DFT results

Formula & Space group & Method & Remark & Formation energy per atom [eV/atom] \\
\hline
C$_{2}$HfTi$_{2}$ & R$\bar{3}$m, rhombohedral & r²SCAN & - & -0.89 \\
Ca$_{3}$GeO$_{5}$ & P$\bar{4}$3m, cubic & LDA & - & -2.91 \\
Li2CdPbBr6 & R3 & PET-OMat-S (machine-learned potential) & - & -1.26 \\
As$_{4}$Ga$_{5}$N & I$\bar{4}$, tetragonal & r2SCAN+SOC & - & -0.40 \\
Al$_{6}$PtRu$_{5}$ & C2/m, monoclinic & RPA@r2SCAN & - & -0.77 \\
Hg6STe5 & C222 & r²SCAN & - & -0.19 \\
S$_{6}$Sc$_{3}$Y & Cm, monoclinic & r2SCAN+D3(BJ) & - & -2.26 \\
AgGaZr & I4mm, tetragonal & LDA & - & -0.34 \\
MgMnO$_{2}$ & P4/mmm, tetragonal & LDA & not the ground state & -2.10 \\
HfTiZrSn & P4mm & r2SCAN+SOC & - & -0.22 \\
Cu$_{4}$Ga$_{2}$Ti$_{3}$ & P$\bar{6}$2m, hexagonal & r2SCAN+SOC & - & -0.27 \\
hexagonal InSc$_{3}$ & P6$_{3}$/mmc, hexagonal & GGA-PBEsol & - & -0.32 \\
CaLaRh$_{2}$ & P4/mmm, tetragonal & r2SCAN+SOC & doubtful: it includes the strain energy of another functional's geometry & -0.53 \\
MgZn3S2SeTe & Pm & AM05 & doubtful: it includes the strain energy of another functional's geometry & -0.69 \\
F$_{2}$H$_{3}$Na$_{5}$ & C2/m, monoclinic & HSE & doubtful: it includes the strain energy of another functional's geometry & -1.26 \\
CdMg$_{2}$O$_{3}$ & Immm, orthorhombic & SevenNet-0 (machine-learned potential) & - & -2.10 \\
Mg$_{8}$NiRh$_{3}$ & C2/m, monoclinic & GGA-PBEsol & - & -0.30 \\
TiW$_{2}$ & Fd$\bar{3}$m, cubic & optB88-vdW & - & 0.04 \\
CoIrPt$_{8}$ & P4/m, tetragonal & r²SCAN & - & -0.03 \\
MgCu2SiSSe3 & Cm & r2SCAN+D4 & doubtful: it includes the strain energy of another functional's geometry & -0.70 \\
Ni$_{5}$Pt & P$\bar{6}$m2, hexagonal & GGA-PBEsol & - & 0.08 \\
Ca$_{3}$HfN$_{6}$Zr$_{2}$ & C2/m, monoclinic & HSE & - & -1.62 \\
Au$_{2}$SnTe$_{3}$ & Cmc2$_{1}$, orthorhombic & vdW-DF-cx & doubtful: the cells may differ in a second way, such as a distortion that only some of them made, so their differences needn't come from the stated change & 0.15 \\
In$_{3}$P$_{3}$S$_{3}$Tl$_{2}$ & Pm, monoclinic & r²SCAN & - & -0.31 \\